NbCoSi in F-43m, on the lattice of MoCoSi; SevenNet-l3i5 (machine-learned potential) (remark: without LO-TO splitting); maximum zone-center phonon frequency (no LO-TO splitting) 321 cm-1
orthorhombic SeO2Cl2 in Fdd2, 4 GPa; HSE06+D3 (remark: doubtful); directional harmonic mean hole mass ⟨1/m_h*⟩⁻¹ 2.748 m0